First-principles data

monoclinic ZrO2 in P21/c, Ca on Zr's site next to Cl on O's site, charge -2, spin 1/2, on the O site with 3 Zr at a mean 2.09 Å, about C1 symmetry, nucleus: Cl with 2 Zr at 2.44 to 2.47 Å, 3 O at 2.62 to 2.78 Å and 1 Ca at 2.66 Å, part of the defect, 2.47 Å from the atom with the most spin
functional: hybrid DFT (HSE06)
C_Q(³⁵Cl): -13.0 MHz
asymmetry of the EFG tensor: 0.87
net spin within the atom's Voronoi cell: 0.013 electrons
PAW-sphere p spin population of the atom: -0.002 electrons
d-orbital spin population in the atom's PAW sphere: 0.003 electrons